DFT results

## m-ZrO2(010) with TiN(001) top and bottom electrodes and 5.5 additional O atoms per nm², N atom (bonded to 1 N at 1.35 Å and 3 Ti at 2.01 to 2.06 Å; 2.7 Å from the defect's centre; in the electrode's outer plane) at interstitial O (2.4 Å into the electrode from the electrode's outer plane) in a stack
r²SCAN ΔSCF results
remark: atoms' shifts narrowly missed their lab check; one small model of the interface; includes a wider rearrangement of the stack; atoms move off their sites
core-level N 1s binding energy (from the Fermi level, calibrated to one measured line): 397.42 eV
core-level N 1s binding-energy shift (relative to the mean line inside the electrode without the defect): 0.24 eV

## zinc-blende gallium monophosphide, Ti interstitial (Ti_i)
r²SCAN with HSE06 band edges results
remark: a lower state may be missing; such peaks were too low in GaN
emission peak if radiative (electron capture at charge +2): 1.53 eV

## indium gallium zinc oxide (InGaZnO4) in P2/m, no. 10, vacant O site (Va_O), with its cations ordered, on the O site with 3 In + 1 Zn neighbours at a mean 2.12 Å, net spin 1 μB at charge +1 and 0 μB at charge 0, in a metastable form at charge 0
HISS results
remark: one charge is never the lowest (negative U); this method missed its lab check
transition level above valence band (+1/0): 3.14 eV
transition level below conduction band (+1/0): 0.90 eV

## aqueous cleavage of the Si-O bond of Si(CH3)-O at a corner of the cage Si4O6, whose other corners bear H (a cluster model of a low-k organosilicate) by HF with H3O⁺, 3 further explicit waters, etchant at 1 mol/L, its parts already together, associative path
ωB97M-V/SMD//B3LYP-D4 results
remark: this method missed its lab check
Gibbs energy of the reactant complex relative to the separated reactants (25 °C): 35.1 kJ/mol
Gibbs energy of the intermediate relative to the separated reactants (adduct, 25 °C): 68.4 kJ/mol
Gibbs energy of the second transition state relative to the separated reactants (Si-O breaks and 2 H transfers, 25 °C): 75.0 kJ/mol
Gibbs energy of the product complex relative to the separated reactants (25 °C): -49.6 kJ/mol

## the reaction CH3OH* + Cl* → CH3O* + HCl* on Rh(211)
harmonic transition-state theory on optB88-vdW//rev-vdW-DF2 results
remark: the same calculation in rev-vdW-DF2 missed its lab check on barriers; freeing the products takes more than this barrier; only an estimate, as no saddle converged; a reactant or product has no intact minimum
log10 of the forward rate constant in s⁻¹ (200 °C, per site at unit coverages): 0.6
log10 of the forward rate constant in s⁻¹ (300 °C, per site at unit coverages): 2.9
log10 of the forward rate constant in s⁻¹ (400 °C, per site at unit coverages): 4.4

## the reaction Ti(CH3NCH2)* → Ti* + CH3NCH2* on Al-terminated γ-TiAl(110)
r²SCAN+rVV10//rev-vdW-DF2 results
remark: this method puts whole depositions too far uphill; the energy of spin polarization is rev-vdW-DF2's; the slab's lower magnetic state isn't used
reaction energy (each species adsorbed separately): 1.15 eV

## clean (0001) facet of Ru, reaction [C4H10O3P]H* + Hf(MeCp)2Me(OMe) → [C4H10O3P]Hf(MeCp)2(OMe)* + CH4 (Hf(MeCp)2Me(OMe) = methoxo(methyl)bis(methylcyclopentadienyl)hafnium) at a full inhibitor layer of butylphosphonic acid (bound by BuPO3H2 → PC4H10O3* + ½ H2; 5.7 per nm²), less one molecule per cell,, 1.57 nm² cell
rev-vdW-DF2//r²SCAN+rVV10 results
remark: not checked against measurements; from a constrained structure, not a true saddle; the reference layer relaxed to a lower form
transition-state energy (relative to the separated reactants): 3.44 eV
activation barrier (from the adsorbed state): 4.16 eV

## the reaction Ti(CH3)Cp2* → Ti(CH3)(Cp)* + (Cp)* on Si-terminated C54-TiSi2(111)
rev-vdW-DF2 results
remark: a much lower path may exist; DFT didn't follow the whole path
Ti-C distance in the transition state (breaking bond): 2.58 Å
magnitude of the transition state's imaginary frequency (rigid slab): 47 cm-1
net Bader charge on the adsorbate in the transition state: -0.26 e
zero-point correction to the forward barrier: -0.09 eV

## amorphous mixed oxide of indium, gallium and zinc in the atomic proportions 1:3:2, Zn atom (neighbours O at 1.97, 1.97 and 2.07 Å; nearest metal Ga at 2.79 Å; 1.37 Å from the defect) at an O vacancy (charge +1; the missing O was bonded to 1 Ga and 3 Zn; nearest metals Zn at 1.4 Å, Ga at 1.6 Å, Ga at 3.2 Å, Zn at 3.2 Å and Ga at 3.6 Å)
DFT-r2SCAN results
remark: not checked against measurements; a learned potential made the glass; the isotropic part lacks core polarization; this form is never the stable one in HSE06
isotropic ⁶⁷Zn hyperfine coupling: 337 MHz
principal ⁶⁷Zn hyperfine value (smallest in size): 324 MHz
principal ⁶⁷Zn hyperfine value (middle in size): 326 MHz
principal ⁶⁷Zn hyperfine value (largest in size): 360 MHz

## H-terminated Si(111) (initially one H per surface Si) with 5.2 H atoms per nm² replaced by Br, recoil ejection of SiBr from the surface, kick along the outward normal to the group SiBr as a whole, which has 3 Si-Si bonds to the surface and whose Si lies 2.23 Å below the highest atom, 1.15 nm² cell at 0 K, one trajectory after a recoil of 16.42 eV
r²SCAN molecular dynamics results
gain in potential energy (at 9.63 fs): 0.84 eV
gain in potential energy (at 19.78 fs): 2.56 eV
gain in potential energy (at 30.3 fs): 4.22 eV
gain in potential energy (at 41.35 fs): 5.53 eV
gain in potential energy (at 54.94 fs): 6.66 eV
gain in potential energy (at 67.28 fs): 7.67 eV

## baddeleyite-type hafnium dioxide, Sr atom occupying a Hf lattice site (Sr_Hf), net spin 2 μB at charge +2 and 1 μB at charge +1, in a metastable form at charge +1
HSE06 + one-dimensional multiphonon theory results
remark: the host also self-traps holes; such values missed their lab check badly, and real capture can be far faster
direct multiphonon capture cross-section at 300 K (hole capture at charge +1): 1.2e-18 cm²
direct multiphonon capture cross-section at 150 K (hole capture at charge +1): 3.5e-20 cm²
direct multiphonon capture cross-section at 450 K (hole capture at charge +1): 7.1e-18 cm²
direct multiphonon capture coefficient at 300 K (hole capture at charge +1): 8.1e-12 cm³/s
activation energy of the capture cross-section near 300 K (hole capture at charge +1): 0.12 eV

## Si–O bond-breaking reaction with two HF in aqueous etching of SiO2, modeled by the Si(OH)2F-OSiH3 cluster, 3 further explicit waters, etchant at 1 mol/L, its parts already together, an alternative to the lowest path found, associative path
DLPNO-CCSD(T)/CBS//B3LYP-D4 plus ωB97M-V/SMD solvation results
remark: this method missed its lab check
Gibbs energy barrier at 25 °C (largest rise from the reactants or any minimum reached first): 59.3 kJ/mol

## clean (111) surface of copper in comparison with amorphous HfO2 bearing 6.7 OH per square nanometer, initial uptake of methoxo(methyl)bis(methylcyclopentadienyl)hafnium after the inhibitor bis(dimethylamino)dimethylsilane (100 Pa; a layer with a one-molecule gap in each cell wherever it stays), precursor at 10 Pa
transition-state theory on optB88-vdW//r²SCAN+rVV10 (no better than guessing on published processes) results
remark: r2SCAN+rVV10 missed its lab check on sticking probabilities; first steps on ideal surfaces, not a film's selectivity; one patch of a glass that a learned potential made; the limits are for a further step that takes 1 s or no time; this approach missed its lab check on selectivity; uptake on Cu(111) may be too high; uptake on HfO2 is rough
lower limit of log10 of the uptake rate on Cu(111) over that on HfO2 (150 °C): -10.3
lower limit of log10 of the uptake rate on Cu(111) over that on HfO2 (250 °C): -9.7
lower limit of log10 of the uptake rate on Cu(111) over that on HfO2 (350 °C): -4.5
upper limit of log10 of the uptake rate on Cu(111) over that on HfO2 (150 °C): -2.1
upper limit of log10 of the uptake rate on Cu(111) over that on HfO2 (250 °C): 1.0
upper limit of log10 of the uptake rate on Cu(111) over that on HfO2 (350 °C): 1.1

## first transition state in the aqueous cleavage of the Si-Si bond of Si(SiH3)(PH2)(OH)-SiH3 (a cluster model of silicon with phosphorus) by F⁻, 3 further explicit waters, etchant at 1 mol/L, associative path; at this point: Si-F forms
B3LYP-D4/C-PCM results
Si-Si distance (bond to the leaving group): 2.347 Å
magnitude of the imaginary frequency: 90 cm-1
Si-F distance (forming bond): 2.221 Å
angle between the forming bond and the bond to the leaving group: 76 degrees

## pair of neutral V and Ag atoms in vacuum, lowest electronic state found, spin-unrestricted
scalar-relativistic r²SCAN results
expectation value of S² (0.25 Å apart): 2.00
expectation value of S² (0.3 Å apart): 0.00
expectation value of S² (0.35 Å apart): 0.00
expectation value of S² (0.4 Å apart): 2.00
expectation value of S² (0.45 Å apart): 2.02
expectation value of S² (0.5 Å apart): 2.02

## anatase titanium(IV) oxide, vanadium atom occupying a Ti lattice site, charge +1, atom: Ti with 6 O at 1.91 to 2.09 Å, 3.0 Å from the defect
PBEsol ΔSCF on r²SCAN geometries results
remark: such values missed their lab check, which had only other elements
core-level Ti 2p binding-energy shift (relative to the perfect crystal): 0.07 eV

## cleavage of NH2* into NH* and H* on Ir(211) with 9.1 NH per nm² preadsorbed, 1.09 nm² cell
harmonic transition-state theory on r²SCAN+rVV10//rev-vdW-DF2 results
remark: the same calculation in rev-vdW-DF2 missed its lab check on clean surfaces' barriers; the layer rearranges into a higher form than its reference, and a lower one may exist
log10 of the forward rate constant in s⁻¹ (200 °C): 2.1
log10 of the forward rate constant in s⁻¹ (300 °C): 4.0
log10 of the forward rate constant in s⁻¹ (400 °C): 5.4
log10 of the backward rate constant in s⁻¹ (300 °C, per site at unit coverages): 8.5

## O interstitial at the a-SiO2/a-InGaZnO4 interface, structural model 2, 1.1 Å into the amorphous InGaZnO4 from interface 2, bonded to 2 In + 1 Zn at charge +2, bonded to 2 In + 1 Zn at charge -2, Fermi level at the VBM of amorphous InGaZnO4, against O2 molecules
DFT-HSE06 results
remark: one site in one model; not converged with the cell's size; not checked against measurements
formation energy (charge -1): 2.77 eV
formation energy (charge -2): 4.25 eV

## monoclinic (P21/c) Hf0.5Zr0.5O2 with Ti on 37.5% of the cation sites, stress-free, one quasi-random Ti12Hf10Zr10O64 cell
r²SCAN+rVV10 results
remark: not checked against measurements
Hill bulk modulus: 163 GPa
Hill shear modulus: 83 GPa

## gaseous Zr(CH2SiMe3)Cl3, name: trichloro(trimethylsilylmethyl)zirconium
binary-encounter-Bethe (BEB) theory on Hartree-Fock orbitals with an ωB97M-V threshold results
remark: not checked against measurements; Hartree-Fock's electronic state may differ from DFT's
total electron-impact ionization cross section at 70 eV: 26.6 Å²
total electron-impact ionization cross section at 100 eV: 25.8 Å²
total electron-impact ionization cross section at 200 eV: 20.2 Å²
total electron-impact ionization cross section at 500 eV: 11.7 Å²
total electron-impact ionization cross section at 1000 eV: 7.02 Å²

## wurtzite gallium mononitride, As atom occupying a Ga lattice site (As_Ga), charge 0, atom: As with 3 N at 1.93 Å, part of the defect
DFT-r2SCAN results
Bader charge of As (ground state): 1.30 e

## AlH(CH3)2I* dissociation to AlH(CH3)I* + CH3* on Al3Ta(110)-Al
rev-vdW-DF2 results
remark: this method puts whole depositions too far uphill
reaction energy (each species adsorbed separately): -0.39 eV

## t-ZrO2:Co (P42/nmc) with 3.12% Co on the cation sublattice and 1.56% charge-compensating V_O on the O sublattice, stress-free, one quasi-random Zr31CoO63 cell
DFT (LDA) results
remark: the same calculation in r2SCAN+rVV10 missed its lab check
mean static permittivity (at fixed strain): 39.3
lowest principal static permittivity (at fixed strain): 21.2
middle principal static permittivity (at fixed strain): 47.8
highest principal static permittivity (at fixed strain): 48.8

## electron-induced dipolar dissociation of gaseous RuO(OH)2 into RuO(OH)⁺ and OH⁻
r²SCAN-D4//ωB97X-D3(BJ) results
remark: not checked against measurements; a ground state's spin is unsure
thermochemical threshold energy at 0 K: 10.63 eV

## gas-phase dissociative ionization e⁻ + ZnEt(NH2) → ZnEt + NH2⁺ + 2 e⁻
B2GP-PLYP-D3(BJ)//ωB97X-D3(BJ) results
remark: not checked against measurements
thermochemical threshold energy at 0 K: 14.61 eV

## Al2O3 on cation-terminated In0.5Ga0.5As(001), O atom (bonded to 3 Al at 1.80 to 1.96 Å; 2.7 Å from the defect's centre; 2.6 Å into the amorphous Al2O3 from the interface) at an O vacancy (charge +2; 3.3 Å into the amorphous Al2O3 from the interface) in a stack
HSE06 ΔSCF results
remark: atoms' shifts narrowly missed their lab check; one small model of the interface; the alloy is an ordered stand-in
core-level O 1s binding-energy shift (relative to the same atom without the defect): 1.61 eV

## indium-doped wurtzite AlN (16.7% of cation sites) with dopants filling consecutive basal planes in turn, stress-free, Al40In8N48 cell
DFT-HSE06 results
remark: the same calculation in r2SCAN+rVV10 missed its lab check
optical permittivity perpendicular to c: 4.46
optical permittivity along c: 4.68

## HfF4(100) with an extra HfF4 formula unit, reaction Hf* + 4 F* + SiBr4(g) → HfF3Br(g) + SiFBr3(g) at the added Hf atom (originally bonded to 6 F), 1.52 nm² cell
rev-vdW-DF2//r²SCAN+rVV10 results
remark: r2SCAN+rVV10 missed its lab check on which materials etch
overall reaction energy per atom removed: 1.12 eV

## *AlCl2 → *AlCl + *Cl on Al3Ti(110) (Al-terminated)
harmonic transition-state theory on RPBE//rev-vdW-DF2 results
log10 of the forward rate constant in s⁻¹ (200 °C): 9.1
log10 of the forward rate constant in s⁻¹ (300 °C): 9.8
log10 of the forward rate constant in s⁻¹ (400 °C): 10.2
log10 of the backward rate constant in s⁻¹ (300 °C, per site at unit coverages): 11.8

## gas-phase reaction WCl6 + HF → WFCl5 + HCl
r²SCAN-D4//PBE0-D3(BJ) results
remark: not checked against measurements; the barrier from the reactants' complex may be much higher
activation enthalpy at 298 K (one step, from separated reactants): 77.1 kJ/mol

## bixbyite In2O3 in Ia-3, Cu on In's site, on the In site with 6 O neighbours at a mean 2.18 Å, net spin 3 μB at charge +1 and 2 μB at charge 0
HISS results
remark: the spin is unsure; the carrier changes its orbital on the way; such barriers missed their lab check, and real ones can be far lower
Marcus capture barrier (electron capture at charge +1): 0.59 eV

## amorphous In-Zn oxide (In:Zn = 1:1), Zn atom (neighbours O at 1.93, 1.99 and 1.99 Å; nearest metal Zn at 2.83 Å; 1.96 Å from the defect) at an O vacancy (charge +1; the missing O was bonded to 1 In and 2 Zn; nearest metals Zn at 1.7 Å, Zn at 2.0 Å, In at 2.4 Å, In at 3.4 Å and Zn at 3.6 Å)
DFT-r2SCAN results
remark: a learned potential made the glass; the structure isn't a minimum in HSE06; it may ionize in a larger cell; this form is never the stable one in HSE06
net s spin on the atom (in its PAW sphere): 0.039 electrons
net p spin on the atom (in its PAW sphere): 0.044 electrons
net d spin on the atom (in its PAW sphere): 0.008 electrons